Simulation summary

Task: estimate the PBEsol+D3(BJ) result for substitutional aluminum on the gallium site (site 1 of 2) in InGa6P7 in No. 146 (8.33% Al).
Answer: calculated maximum bandgap in the neighbourhood of the Fermi energy 1.560 eV and calculated energy separation between the highest filled and lowest empty states 1.560 eV